We ran r2SCAN on LiBH4 (space group F-43m) and found that its magnetic moment per atom is 0.00 μB per atom. We ran r2SCAN on BiN (space group Fm-3m) and found that its magnetic moment per atom is 0.00 μB per atom. We ran r2SCAN on AuInSiTe4 (space group I-4) and found that its magnetic moment per atom is 0.00 μB per atom. We ran PBE on alpha″-Fe8N and found that its magnetic moment per atom is 2.13 μB per atom. In the lab, it shows a saturation moment per atom of 2.09 μB (α''). We ran r²SCAN+rVV10 on Rb7NaZn2O6 (space group P-1) and found that its magnetic moment per atom is 0.00 μB per atom. When CaTi2N3 (space group Pmmn) is calculated with r2SCAN, the magnetic moment per atom is 0.00 μB per atom. When NiSnSe (space group Pca21) is calculated with r²SCAN+rVV10, the magnetic moment per atom is 0.00 μB per atom. When BaInAl3 (space group I4mm) is calculated with r2SCAN, the magnetic moment per atom is 0.00 μB per atom.